First-principles data

Formula; Symmetry; System; Functional; Remark; Surface energy σ [J/m²]
NbOs; Pm-3m; (211) facet; DFT-r2SCAN; -; 2.19
MgNiSi2; P2_1/m; (11-1) facet, non-spin-polarized; DFT-r2SCAN; -; 1.21
Sc5Pd2Ga5; Immm; (011) facet; DFT-r2SCAN; perhaps lowered by a distortion; 1.30
InAsTe3; C2/m; (401) facet; DFT-r2SCAN; may be polar; 0.16
CsAgSn3; I4mm; (101) facet; r²SCAN+rVV10; -; 0.55
Ti2Ni; Fd-3m; (331) surface; DFT-r2SCAN; -; 2.24
CsAu2Bi2; I4/mmm; (213) facet; r²SCAN+rVV10; -; 0.38
ThReB4; Cmmm; (131) surface; r²SCAN+rVV10; -; 2.57